DFT results

Task: estimate the transition-state theory on r²SCAN+rVV10 result for the reaction Co(CO)3(NO) → Co(CO)2(NO)* + CO* on TiN (100), bare (supercell area 1.16 nm², p_gas = 10 Pa) (remark: this method missed its lab check on sticking probabilities; a structure isn't fully relaxed; from a constrained structure, not a true saddle; its electronic state is in doubt; the adsorbed molecule has a nearly broken bond; the product can fall back, so it assumes a further step that takes 1 s; with estimated vibrations).
Answer: log10 of the net rate per site in s⁻¹ at 150 °C, ignoring competing reactions -4.5, log10 of the net rate per site in s⁻¹ at 250 °C, ignoring competing reactions -3.5, log10 of the net rate per site in s⁻¹ at 350 °C, ignoring competing reactions -2.8 and log10 of the net rate per site in s⁻¹ at 450 °C, ignoring competing reactions -2.4

Task: estimate the transition-state theory on optB88-vdW//r²SCAN+rVV10 result for the reaction MoO2Br* + H2 → (MoO2Br·H2)* (with its H-H bond parted) on model native oxide of W (amorphous WO3, 4.1 OH per nm²) bearing O-MoO2Br* from O-H* + MoO2Br2 → O-MoO2Br* + HBr (supercell area 1.46 nm², p_gas = 10 Pa) (remark: not checked against measurements; a spin crossing wasn't calculated; one patch of a glass that a learned potential made; the path was followed in a higher electronic state; the product can fall back, so it assumes a further step that takes 1 s; with estimated vibrations).
Answer: log10 of the net rate per site in s⁻¹ at 150 °C, ignoring competing reactions -18.1, log10 of the net rate per site in s⁻¹ at 250 °C, ignoring competing reactions -14.1, log10 of the net rate per site in s⁻¹ at 350 °C, ignoring competing reactions -12.4 and log10 of the net rate per site in s⁻¹ at 450 °C, ignoring competing reactions -12.2

Q: What does transition-state theory on optB88-vdW//r²SCAN+rVV10 give for the reaction MoO2Cl2 → MoO2Cl* + Cl* at a full inhibitor layer of aniline (bound by aniline → C6H6N* + ½ H2; 4.0 per nm²), less one molecule per cell, on Ru(0001), with a quarter layer of O in hcp hollows (2×2) (1.76 nm² cell, gas at 10 Pa) (remark: not checked against measurements; an upper limit; with estimated vibrations)?
A: The log10 of the net rate per site in s⁻¹ at 250 °C, ignoring competing reactions is 4.2, the log10 of the net rate per site in s⁻¹ at 400 °C, ignoring competing reactions is 3.9 and the log10 of the net rate per site in s⁻¹ at 550 °C, ignoring competing reactions is 1.1.

Q: What does transition-state theory on optB88-vdW//r²SCAN+rVV10 give for the reaction RuCp2 → Ru(C5H5)* + C5H5* (opening one of the surface's Si-O bonds; RuCp2 = bis(cyclopentadienyl)ruthenium) on dried non-crystalline SiO2 featuring exposed, strained Si sites and free OH groups at an areal density of 1.4 nm⁻² (supercell area 1.45 nm², p_gas = 10 Pa) (remark: r2SCAN+rVV10 missed its lab check on sticking probabilities; an unconfirmed saddle; one patch of a glass that a learned potential made; the product can fall back, so it assumes a further step that takes 1 s; the slab has a lower form; with estimated vibrations)?
A: The log10 of the net rate per site in s⁻¹ at 150 °C, ignoring competing reactions is -10.1, the log10 of the net rate per site in s⁻¹ at 250 °C, ignoring competing reactions is -10.5, the log10 of the net rate per site in s⁻¹ at 350 °C, ignoring competing reactions is -10.7 and the log10 of the net rate per site in s⁻¹ at 450 °C, ignoring competing reactions is -10.8.

Task: estimate the transition-state theory on optB88-vdW//r²SCAN+rVV10 result for the reaction O-[C3H9Si]* + GaMe3 → O-GaMe2* + [C3H9Si]Me (GaMe3 = trimethylgallium) at a full inhibitor layer of (dimethylamino)trimethylsilane (bound by SiMe3(NMe2) + H* → SiC3H9* + C2H7N; 2.5 per nm²) on a-HfO2 (6.7 OH/nm²) (supercell area 1.19 nm², p_gas = 10 Pa) (remark: not checked against measurements; one patch of a glass that a learned potential made; with estimated vibrations).
Answer: log10 of the net rate per site in s⁻¹ at 150 °C, ignoring competing reactions -24.1, log10 of the net rate per site in s⁻¹ at 250 °C, ignoring competing reactions -20.1 and log10 of the net rate per site in s⁻¹ at 350 °C, ignoring competing reactions -17.4

Task: estimate the transition-state theory on r²SCAN+rVV10 result for the reaction Si(OH)(OtBu)3 → Si(OH)(OtBu)2* + OtBu* (Si(OH)(OtBu)3 = tris(tert-butoxy)(hydroxy)silane) at a full inhibitor layer of aniline (bound by aniline → C6H6N* + ½ H2; 2.6 per nm²) on bare Mo(110) surface (supercell area 1.54 nm², p_gas = 10 Pa) (remark: not checked against measurements; from a constrained structure, not a true saddle; the final products' energy is unknown; with estimated vibrations).
Answer: log10 of the net rate per site in s⁻¹ at 150 °C, ignoring competing reactions -52.8, log10 of the net rate per site in s⁻¹ at 250 °C, ignoring competing reactions -43.5 and log10 of the net rate per site in s⁻¹ at 350 °C, ignoring competing reactions -37.1

Task: estimate the transition-state theory on optB88-vdW//r²SCAN+rVV10 result for the reaction MoCl5 → MoCl4* + Cl* at a full inhibitor layer of FC6H4NH2 (bound by FC6H4NH2 → C6H5NF* + ½ H2; 2.7 per nm²), less one molecule per cell, on bare W(110) surface (supercell area 1.48 nm², p_gas = 10 Pa) (remark: not checked against measurements; the inhibitors move aside, over an unknown barrier; with estimated vibrations).
Answer: log10 of the net rate per site in s⁻¹ at 250 °C, ignoring competing reactions 4.1, log10 of the net rate per site in s⁻¹ at 400 °C, ignoring competing reactions 4.1 and log10 of the net rate per site in s⁻¹ at 550 °C, ignoring competing reactions 4.0

Q: What does transition-state theory on ωB97M-V//r²SCAN+rVV10 give for the reaction N-H* + Cu(dmap)2 → N-Cu(dmap)* + Hdmap (Cu(dmap)2 = bis(1-dimethylamino-2-propoxo)copper) on amorphous Si3N4 with 4.3 NH2 and 4.3 NH per nm² (2.33 nm² cell, gas at 10 Pa) (remark: r2SCAN+rVV10 missed its lab check on sticking probabilities; its edge-sharing tetrahedra may be unusually reactive; one patch of a glass that a learned potential made; the slab has a lower form)?
A: The log10 of the net rate per site in s⁻¹ at 150 °C, ignoring competing reactions is 1.8, the log10 of the net rate per site in s⁻¹ at 250 °C, ignoring competing reactions is 3.2, the log10 of the net rate per site in s⁻¹ at 350 °C, ignoring competing reactions is 2.6 and the log10 of the net rate per site in s⁻¹ at 450 °C, ignoring competing reactions is 1.9.

Q: What does transition-state theory on optB88-vdW//r²SCAN+rVV10 give for the reaction Co(CO)3(NO) → Co(CO)3* + NO* at a full inhibitor layer of aniline (bound by aniline → C6H6N* + ½ H2; 5.4 per nm²) on bare Cu(111) surface (supercell area 1.48 nm², p_gas = 10 Pa) (remark: not checked against measurements; a structure isn't fully relaxed; a surface atom is drawn up, over an unknown barrier; from a constrained structure, not a true saddle; the final products' energy is unknown; with estimated vibrations)?
A: The log10 of the net rate per site in s⁻¹ at 150 °C, ignoring competing reactions is -61.1, the log10 of the net rate per site in s⁻¹ at 250 °C, ignoring competing reactions is -49.5 and the log10 of the net rate per site in s⁻¹ at 350 °C, ignoring competing reactions is -41.6.

Task: estimate the transition-state theory on r²SCAN+rVV10 result for the reaction Si-H* + Hf(NEtMe)4 → Si-Hf(NEtMe)3* + HNEtMe (Hf(NEtMe)4 = tetrakis(ethylmethylamido)hafnium) on Si(100)(2×1) saturated with one NH2/H pair per dimer (all NH2 on one side of the row) (supercell area 1.18 nm², p_gas = 10 Pa) (remark: this method missed its lab check on sticking probabilities; a lower path may exist; crowded by its periodic images; with estimated vibrations).
Answer: log10 of the net rate per site in s⁻¹ at 150 °C, ignoring competing reactions -6.6, log10 of the net rate per site in s⁻¹ at 250 °C, ignoring competing reactions -6.4, log10 of the net rate per site in s⁻¹ at 350 °C, ignoring competing reactions -6.2 and log10 of the net rate per site in s⁻¹ at 450 °C, ignoring competing reactions -6.0

Q: What does transition-state theory on rev-vdW-DF2//r²SCAN+rVV10 give for the reaction MoCl5 → MoCl4* + Cl* at a full inhibitor layer of bis(dimethylamino)dimethylsilane (bound by SiMe2(NMe2)2 → SiC4H12N* + C2H6N*; 1.3 per nm²), less one molecule per cell, on clean C54-TiSi2(001) (supercell area 1.57 nm², p_gas = 10 Pa) (remark: not checked against measurements; its electronic state is in doubt; the product can fall back, so it assumes a further step that takes 1 s; the slab has a lower form; with estimated vibrations)?
A: The log10 of the net rate per site in s⁻¹ at 250 °C, ignoring competing reactions is 3.0, the log10 of the net rate per site in s⁻¹ at 400 °C, ignoring competing reactions is 2.8 and the log10 of the net rate per site in s⁻¹ at 550 °C, ignoring competing reactions is 2.6.

Task: estimate the transition-state theory on rev-vdW-DF2//r²SCAN+rVV10 result for the reaction Mo(cht)(CO)3 → C10H7MoO3* + H* (by C-H scission, on the surface's metal atoms; Mo(cht)(CO)3 = tricarbonyl(cycloheptatriene)molybdenum) on bare cubic TaN(100), distorted (1.54 nm² cell, gas at 10 Pa) (remark: this method missed its lab check on sticking probabilities; a structure isn't fully relaxed; assumes that the H is carried off; its electronic state is in doubt; the adsorbed molecule has a nearly broken bond; the ideal slab's distortion is peculiar to this cell).
Answer: log10 of the net rate per site in s⁻¹ at 150 °C, ignoring competing reactions 3.1, log10 of the net rate per site in s⁻¹ at 250 °C, ignoring competing reactions 4.1, log10 of the net rate per site in s⁻¹ at 350 °C, ignoring competing reactions 4.1 and log10 of the net rate per site in s⁻¹ at 450 °C, ignoring competing reactions 4.1

Q: What does transition-state theory on rev-vdW-DF2//r²SCAN+rVV10 give for the reaction MoOF3* + H2 → MoHF3(OH)* on wurtzite CoO(0001) with 5.7 bridging OH per nm² (a model of cobalt's native oxide), carrying the product of MoOF4 → MoOF3* + F* (supercell area 1.40 nm², p_gas = 10 Pa) (remark: not checked against measurements; the precursor's own reaction is doubtful; the product can fall back, so it assumes a further step that takes 1 s; this method nearly closes the oxide's gap; with estimated vibrations)?
A: The log10 of the net rate per site in s⁻¹ at 150 °C, ignoring competing reactions is -21.6, the log10 of the net rate per site in s⁻¹ at 250 °C, ignoring competing reactions is -19.5, the log10 of the net rate per site in s⁻¹ at 350 °C, ignoring competing reactions is -18.1 and the log10 of the net rate per site in s⁻¹ at 450 °C, ignoring competing reactions is -17.1.

Q: What does transition-state theory on HSE06-D3(BJ)//r²SCAN+rVV10 give for the reaction O-H* + MoCl5 → O-MoCl4* + HCl at a full inhibitor layer of trimethoxy(propyl)silane (bound by Si(nPr)(OMe)3 + H* → SiC5H13O2* + CH4O; 1.6 per nm²), less one molecule per cell, on a-Ta2O5 (4.7 OH/nm²) (supercell area 1.27 nm², p_gas = 10 Pa) (remark: not checked against measurements; one patch of a glass that a learned potential made; the slab has a lower form; with estimated vibrations)?
A: The log10 of the net rate per site in s⁻¹ at 250 °C, ignoring competing reactions is 4.1, the log10 of the net rate per site in s⁻¹ at 400 °C, ignoring competing reactions is 4.1 and the log10 of the net rate per site in s⁻¹ at 550 °C, ignoring competing reactions is 4.0.

Task: estimate the transition-state theory on rev-vdW-DF2//r²SCAN+rVV10 result for the reaction O-H* + MoO2Cl2 → O-MoO2Cl* + HCl at a full inhibitor layer of pinacolborane (bound by HBpin + H* → BC6H12O2* + H2; 2.7 per nm²), less one molecule per cell, on a-Al2O3 (7.2 OH/nm²) (supercell area 1.11 nm², p_gas = 10 Pa) (remark: not checked against measurements; one patch of a glass that a learned potential made; other bonds change too; the slab has a lower form; with estimated vibrations).
Answer: log10 of the net rate per site in s⁻¹ at 250 °C, ignoring competing reactions 2.1, log10 of the net rate per site in s⁻¹ at 400 °C, ignoring competing reactions 1.4 and log10 of the net rate per site in s⁻¹ at 550 °C, ignoring competing reactions 0.9

Q: What does transition-state theory on r²SCAN+rVV10 give for the reaction HfCl4 → HfCl3* + Cl* at a full inhibitor layer of (dimethylamino)trimethylsilane (bound by SiMe3(NMe2) → SiC5H14N* + ½ H2; 2.0 per nm²), less one molecule per cell, on bare Rh(111) (0.99 nm² cell, gas at 10 Pa) (remark: not checked against measurements; r2SCAN+rVV10's magnetism here may be an artefact; the product can fall back, so it assumes a further step that takes 1 s; with estimated vibrations)?
A: The log10 of the net rate per site in s⁻¹ at 150 °C, ignoring competing reactions is 3.8, the log10 of the net rate per site in s⁻¹ at 250 °C, ignoring competing reactions is 3.3 and the log10 of the net rate per site in s⁻¹ at 350 °C, ignoring competing reactions is 3.0.